Simulation summary

r²SCAN+U gives VP2O7 (space group P21/c) a mean Bader basin volume (V) of 6.7 Å³, a mean Bader basin volume (P) of 2.8 Å³ and a mean Bader basin volume (O) of 15.7 Å³. r²SCAN predicts that Ca2InS4 (space group P-1) has a mean Bader basin volume (Ca) of 13.6 Å³, a mean Bader basin volume (In) of 17.4 Å³ and a mean Bader basin volume (S) of 30.2 Å³. r²SCAN gives YSc2AuN (space group P4/mmm) a mean Bader basin volume (Y) of 14.8 Å³, a mean Bader basin volume (Sc) of 11.8 Å³, a mean Bader basin volume (Au) of 38.9 Å³ and a mean Bader basin volume (N) of 14.5 Å³. r²SCAN predicts that AgDySe2 (space group I41md) has a mean Bader basin volume (Ag) of 21.3 Å³, a mean Bader basin volume (Dy) of 16.2 Å³ and a mean Bader basin volume (Se) of 30.5 Å³. r²SCAN gives Cd2O8Ti3 (space group C2/m) a mean Bader basin volume (Cd) of 15.2 Å³, a mean Bader basin volume (Ti) of 6.9 Å³ and a mean Bader basin volume (O) of 13.2 Å³. r²SCAN gives Cu4IrZn3 (space group Immm) a mean Bader basin volume (Ir) of 18.7 Å³, a mean Bader basin volume (Cu) of 12.0 Å³ and a mean Bader basin volume (Zn) of 11.1 Å³. r²SCAN predicts that Co4Rh3Ir2 (space group C2/m) has a mean Bader basin volume (Co) of 10.6 Å³, a mean Bader basin volume (Rh) of 14.2 Å³ and a mean Bader basin volume (Ir) of 15.2 Å³. r²SCAN gives Ga3N8Sr8 (space group C2/m) a mean Bader basin volume (Sr) of 19.4 Å³, a mean Bader basin volume (Ga) of 19.1 Å³ and a mean Bader basin volume (N) of 19.8 Å³. r²SCAN predicts that CuLuSSe2Sr (space group Cmcm) has a mean Bader basin volume (Sr) of 18.9 Å³, a mean Bader basin volume (Lu) of 13.9 Å³, a mean Bader basin volume (Cu) of 13.6 Å³, a mean Bader basin volume (Se) of 31.7 Å³ and a mean Bader basin volume (S) of 25.7 Å³. r²SCAN+U+rVV10 gives CrF5 (space group C2/c) a mean Bader basin volume (Cr) of 5.8 Å³ and a mean Bader basin volume (F) of 13.1 Å³. r²SCAN gives Ca2Ga3Pd (space group Cm) a mean Bader basin volume (Ca) of 14.1 Å³, a mean Bader basin volume (Pd) of 26.4 Å³ and a mean Bader basin volume (Ga) of 23.2 Å³. r²SCAN+rVV10 gives Ag2Br2CdCl2 (space group Pmn21) a mean Bader basin volume (Ag) of 22.7 Å³, a mean Bader basin volume (Cd) of 19.9 Å³, a mean Bader basin volume (Br) of 34.3 Å³ and a mean Bader basin volume (Cl) of 29.7 Å³. r²SCAN gives Hf2CoCu (space group Fm-3m) a mean Bader basin volume (Hf) of 14.7 Å³, a mean Bader basin volume (Co) of 18.7 Å³ and a mean Bader basin volume (Cu) of 17.2 Å³. r²SCAN predicts that Ga6InY12 (space group Im-3) has a mean Bader basin volume (Y) of 21.8 Å³, a mean Bader basin volume (In) of 53.2 Å³ and a mean Bader basin volume (Ga) of 31.5 Å³. r²SCAN gives AgNSc2Y (space group P4/mmm) a mean Bader basin volume (Y) of 15.9 Å³, a mean Bader basin volume (Sc) of 12.7 Å³, a mean Bader basin volume (Ag) of 37.7 Å³ and a mean Bader basin volume (N) of 15.1 Å³. r²SCAN predicts that FePd3As2 (space group C2/m) has a mean Bader basin volume (Fe) of 10.4 Å³, a mean Bader basin volume (Pd) of 16.6 Å³ and a mean Bader basin volume (As) of 15.9 Å³. r²SCAN gives C4CuHf6 (space group Cmcm) a mean Bader basin volume (Hf) of 13.1 Å³, a mean Bader basin volume (Cu) of 21.8 Å³ and a mean Bader basin volume (C) of 14.2 Å³. r²SCAN+rVV10 gives ClI2Tl3 (space group C2/c) a mean Bader basin volume (Tl) of 33.2 Å³, a mean Bader basin volume (I) of 48.5 Å³ and a mean Bader basin volume (Cl) of 33.1 Å³. r²SCAN+U predicts that AsClFeO2 (space group P21/m) has a mean Bader basin volume (Fe) of 10.7 Å³, a mean Bader basin volume (As) of 14.8 Å³, a mean Bader basin volume (O) of 12.3 Å³ and a mean Bader basin volume (Cl) of 25.7 Å³. r²SCAN+rVV10 gives C14H12Ag2N8S2 (space group Aea2) a mean Bader basin volume (Ag) of 21.8 Å³, a mean Bader basin volume (C) of 9.2 Å³, a mean Bader basin volume (N) of 15.5 Å³, a mean Bader basin volume (H) of 6.4 Å³ and a mean Bader basin volume (S) of 26.4 Å³. r²SCAN gives FeRhSi2Y (space group I-4m2) a mean Bader basin volume (Y) of 14.6 Å³, a mean Bader basin volume (Fe) of 13.5 Å³, a mean Bader basin volume (Rh) of 19.8 Å³ and a mean Bader basin volume (Si) of 15.4 Å³. r²SCAN predicts that ClLi4N (space group R-3m) has a mean Bader basin volume (Li) of 3.4 Å³, a mean Bader basin volume (N) of 28.8 Å³ and a mean Bader basin volume (Cl) of 32.3 Å³. r²SCAN gives As4Rh4Sc3 (space group Immm) a mean Bader basin volume (Sc) of 11.0 Å³, a mean Bader basin volume (Rh) of 17.6 Å³ and a mean Bader basin volume (As) of 19.3 Å³. r²SCAN gives Ca2O6RuY (space group Pc) a mean Bader basin volume (Ca) of 11.4 Å³, a mean Bader basin volume (Y) of 12.7 Å³, a mean Bader basin volume (Ru) of 9.7 Å³ and a mean Bader basin volume (O) of 13.5 Å³. r²SCAN gives SrPd2Ga4 (space group Pnma) a mean Bader basin volume (Sr) of 19.4 Å³, a mean Bader basin volume (Pd) of 22.2 Å³ and a mean Bader basin volume (Ga) of 17.5 Å³. r²SCAN predicts that AmNaO6SrW (space group Cm) has a mean Bader basin volume (Na) of 7.3 Å³, a mean Bader basin volume (Sr) of 16.7 Å³, a mean Bader basin volume (Am) of 18.5 Å³, a mean Bader basin volume (W) of 8.5 Å³ and a mean Bader basin volume (O) of 13.8 Å³. r²SCAN+rVV10 gives ZnScTe (space group R-3m) a mean Bader basin volume (Zn) of 19.2 Å³, a mean Bader basin volume (Sc) of 12.0 Å³ and a mean Bader basin volume (Te) of 45.3 Å³. r²SCAN+rVV10 predicts that CsEu2I6K (space group Amm2) has a mean Bader basin volume (Cs) of 43.5 Å³, a mean Bader basin volume (K) of 25.8 Å³, a mean Bader basin volume (Eu) of 21.8 Å³ and a mean Bader basin volume (I) of 57.0 Å³. r²SCAN predicts that Au2MnNb (space group P4/mmm) has a mean Bader basin volume (Nb) of 14.7 Å³, a mean Bader basin volume (Mn) of 11.7 Å³ and a mean Bader basin volume (Au) of 20.4 Å³. r²SCAN+rVV10 predicts that Co2Te6V (space group C2/m) has a mean Bader basin volume (Co) of 11.9 Å³, a mean Bader basin volume (V) of 11.2 Å³ and a mean Bader basin volume (Te) of 30.7 Å³.